DFT results

PET-MAD-S 1.6 (machine-learned potential) run on tetragonal K2AgAuH6 in #139 finished: atomic volume = 13.9 Å3/atom